Calculations on boron subphosphide (0001) (R-3m, no. 166) (slab thickness = 7.9 Å) with PET-OMat-S (machine-learned potential) yield a surface energy of 3.13 J/m2.
Calculations on AlBP2 (11-20) (P3m1, no. 156) (slab thickness = 10.5 Å) with GLLB-SC yield a calculated minimum direct band gap of 1.686 eV.